Calculated properties

hydrogen interstitial defect in a-Ga-Zn-O, Ga/Zn = 1/2, sample #3, 156 atoms
functional: r2SCAN + transition-state theory
remark: a learned potential made the glass; the activation energy is too high, to judge by measurements
effective activation energy of defect diffusion, charge state +1, 100 to 400 °C: 1.25 eV
log₁₀(D₀ / cm² s⁻¹) for charge state +1, 100–400 °C: -1.0

the aqueous cleavage of the Si-Si bond of Si(SiH3)2(OH)-SiH3 (a cluster model of silicon) by HF2⁻, 3 further explicit waters, etchant at 1 mol/L, associative path
functional: r2SCAN-D4/SMD//B3LYP-D4
remark: this method missed its lab check; no saddle was found, so a constrained structure stands in for it
ΔG(separated reactants → TS2) for Si–Si bond cleavage at 25 °C: 75.0 kJ mol⁻¹

baddeleyite-type hafnia, complex formed by In replacing Hf and N replacing O, charge +4, at a 3-fold site of O, C1 symmetry, local vibrational mode: the 3rd highest of 3
functional: r²SCAN
remark: its lab check passed, but had no case like this; the structure may be metastable in r2SCAN
Δω_harm (¹⁴N → ¹⁵N at the defect N): -3.9 cm^-1

H2S on clean Co(0001), molecular adsorption, coverage 1.19 nm⁻²
functional: r2SCAN+rVV10
remark: at best metastable, as a reacted form is lower in r2SCAN+rVV10
adsorbate charge state from Bader charge analysis (net charge, electron gain negative): -0.10 e
adsorption-induced work function change: -0.98 eV
adsorbate spin magnetic moment from Hirshfeld partitioning (absolute value): 0.03 μB

methylated amorphous SiO2 (a model of SiOCH), with 2.8 Si-CH3 and 1.4 OH per nm², carrying the product of Ru(chd)(CO)3 → Ru(chd)(CO)2* + CO, reaction Ru(chd)(CO)2* + H2 → Ru(chd)(CO)(H2)* + CO, 1.45 nm² of surface per supercell
functional: ωB97M-V//r2SCAN+rVV10
remark: not checked against measurements; one patch of a glass that a learned potential made; the slab may have a lower form
reaction energy from the separated reactants to the adsorbed products: 0.92 eV
reaction energy including product desorption, relative to the separated reactants: 1.01 eV
byproduct desorption energy, E_des: 0.10 eV

N(CH3)2 adsorbed on Mo(111), slab area 1.2 × 10⁻¹⁴ cm² per cell
functional: RPBE//rev-vdW-DF2
integral formation energy per adsorbate at 0.8 nm⁻² coverage, vs. CH4(g), NH3(g) and H2(g): 1.78 eV
integral formation energy per adsorbate at 1.7 nm⁻² coverage, vs. CH4(g), NH3(g) and H2(g): 1.80 eV
integral formation energy per adsorbate at 2.5 nm⁻² coverage, vs. CH4(g), NH3(g) and H2(g): 1.82 eV
integral formation energy per adsorbate at 3.3 nm⁻² coverage, vs. CH4(g), NH3(g) and H2(g): 1.94 eV
integral formation energy per adsorbate at 4.2 nm⁻² coverage, vs. CH4(g), NH3(g) and H2(g): 2.04 eV
integral formation energy per adsorbate at 5.0 nm⁻² coverage, vs. CH4(g), NH3(g) and H2(g): 2.25 eV

tetragonal Zn12Sc [I4/mmm, No. 139], structure optimized with r2SCAN
functional: GGA-PBEsol
ρ₀λ product along a (constant mean free path approximation): 19.4 ×10⁻¹⁶ Ω m²
resistivity–mean free path product for transport along c, constant-λ approximation: 11.0 ×10⁻¹⁶ Ω m²
ρ·λ (constant-MFP model, with ρ taken as 3/Tr σ): 15.5 ×10⁻¹⁶ Ω m²

(0001) LaF3 surface, reaction La(acac)2* + F* + Sn(acac)2(g) → La(acac)3* + SnF(acac)(g) at a top La atom (originally bonded to 9 F), periodic surface cell, 1.33 nm² in area
functional: ωB97M-V//r2SCAN+rVV10
remark: not checked against measurements; a state may be metastable
energy of reaction for ligand uptake: 0.14 eV

a-In–Ga–Zn–O with cation ratio In:Ga:Zn = 2:1:1, Ga atom (bonded to 4 O and 1 H; to 4 O without the defect; 1.71 Å from the defect) at an O vacancy holding one H (charge -1; as H on metal; the missing O was bonded to 2 Ga and 1 Zn; nearest metals Ga at 1.7 Å, Ga at 1.9 Å, Zn at 2.4 Å, Ga at 2.6 Å and Ga at 3.7 Å)
functional: HSE06 on r2SCAN geometries
remark: such values missed their lab check; a learned potential made the glass; the structure isn't a minimum in HSE06; metals trap two of the electrons, and in HSE06 such forms are almost never as stable as charge +1
⁷¹Ga NMR quadrupolar coupling parameter C_Q: -11.8 MHz

(0001)-oriented α-Al2O3 with a hydroxylated surface (15.3 bridging OH sites/nm²), ordered monolayer of the silanetriol C18H40O3Si (O-H* + R-Si(OH)3 → O-Si(OH)2R* + H2O, R = octadecyl), 5.11 molecules/nm², 1 per cell
functional: r2SCAN+rVV10 on rev-vdW-DF2 geometries
remark: this kind of calculation missed its lab check; such changes were mostly too negative; the silanes aren't cross-linked
ΔΦ (vacuum level shift, no band bending): 1.03 eV

gas-phase reaction Sn(OiPr)4 + H2O → Sn(OH)(OiPr)3 + iPrOH
functional: transition-state theory on ωB97M-V//PBE0-D3(BJ)
remark: not checked against measurements; the saddle lies below the separated products; the reactants first form a complex; the barrier from the reactants' complex may be much higher
common logarithm of the pseudo-unimolecular rate constant in s⁻¹ at 200 °C with the co-reactant at 100 Pa: 3.2
common logarithm of the pseudo-unimolecular rate constant in s⁻¹ at 300 °C with the co-reactant at 100 Pa: 3.1
common logarithm of the pseudo-unimolecular rate constant in s⁻¹ at 400 °C with the co-reactant at 100 Pa: 3.1

gas-phase Cl⁻ elimination from AlCl2(AsH3)⁻ (a complex of weakly interacting fragments) to form AlCl(AsH3)
functional: ωB97M-V//ωB97X-D3(BJ)
remark: not checked against measurements
dissociation energy D_0: 1.76 eV

a-In–Ga–Zn–O with cation ratio In:Ga:Zn = 5:1:6, In atom (neighbours O at 2.11, 2.12, 2.13, 2.16, 2.33 and 2.39 Å; nearest metal Zn at 3.03 Å; 4.4 Å from the defect) at an O vacancy (charge +1; the missing O was bonded to 2 In, 1 Ga and 1 Zn; nearest metals Ga at 1.8 Å, In at 2.0 Å, Zn at 2.4 Å, In at 2.7 Å and In at 3.6 Å)
functional: LAK on r2SCAN geometries
remark: not checked against measurements; a learned potential made the glass; the isotropic part lacks core polarization; this form is never the stable one in HSE06
isotropic hyperfine constant A_iso of ¹¹⁵In: 96.0 MHz
smallest-magnitude principal value of the ¹¹⁵In hyperfine tensor: 91.0 MHz
A_mid(¹¹⁵In) (hyperfine principal value of intermediate magnitude): 92.0 MHz
largest-magnitude principal value of the ¹¹⁵In hyperfine tensor: 105 MHz

hydroxylated monoclinic ZrO2(-111), with 4.5 bridging OH per nm², tricarbonyl(trimethylenemethane)ruthenium adsorbed on a full inhibitor layer of (dimethylamino)trimethylsilane (bound by SiMe3(NMe2) + H* → SiC3H9* + C2H7N; 3.0 per nm²), 1.33 nm² cell
functional: r2SCAN+rVV10
remark: not checked against measurements
E_ads of the molecule (negative = bound): -0.46 eV

amorphous Si3N4 with 4.3 NH2 and 4.3 NH per 100 Å² of surface, reaction [C2H3O2]* + Mo(NtBu)2(NMe2)2 → NMe2* + [C2H3O2]Mo(NtBu)2(NMe2) (Mo(NtBu)2(NMe2)2 = bis(tert-butylimido)bis(dimethylamido)molybdenum) at a full inhibitor layer of acetic acid (bound by AcOH + NH2* → C2H3O2* + NH3; 4.3 per nm²), 1.16 nm² of surface per supercell
functional: r2SCAN+rVV10
remark: not checked against measurements; an unconfirmed saddle; its edge-sharing tetrahedra may be unusually reactive; one patch of a glass that a learned potential made; other bonds change too; the slab has a lower form
saddle-point energy relative to the isolated reactants: 1.35 eV

the gas-phase reaction ZrCl3(OPh) → ZrCl3 + OPh
functional: CCSD(T)//PBE0-D3(BJ)
remark: not checked against measurements
enthalpy of bond dissociation at 298 K: 414.9 kJ mol⁻¹